Crystal  System  Functional  Remark  Result
aqueous Ga-N scission with HF as the etching species (GaCl2(H2O)-NH2 cluster for GaN)  pathway with the entering group first bound to the metal, at 1 M etchant with 3 more explicit waters  LC-ωPBE-D3(BJ)/SMD//B3LYP-D4  this method missed its lab check; the metal has fewer neighbors than in many solids, so may react far more easily than its film; the metal may hold too few waters; ωB97M-V's barriers on metals are below measured ones  Gibbs energy barrier at 25 °C (largest rise from the reactants or any minimum reached first) 55.0 kJ/mol; log10 of the Eyring rate per bond in s⁻¹ (25 °C, 1 mol/L of etchant) 3.2
aqueous cleavage of the Si-O bond of Si(OSiH3)2(CH3)-OSiH3 (a cluster model of a low-k organosilicate) by acetic acid  1 M etchant, 3 more waters treated explicitly, associative channel, distinct from the lowest-lying path found  PBE0-D3(BJ)/SMD//B3LYP-D4  this method missed its lab check  Gibbs energy barrier at 25 °C (largest rise from the reactants or any minimum reached first) 102.5 kJ/mol